DFT results

Crystal & Space group & Functional & Remark & Formation energy [eV per atom] \\
\hline
germanium carbide (GeC) & No. 119 & r²SCAN & - & 0.88 \\
MgPb$_4$SSe$_4$ & No. 107 & PBE & - & -0.66 \\
Nb-V-Zn compound NbVZn$_6$ & No. 123 & LDA & doubtful: it includes the strain energy of another functional's geometry & -0.08 \\
MgFeO2 & P4/mmm & PBEsol & doubtful: it includes the strain energy of another functional's geometry & -1.66 \\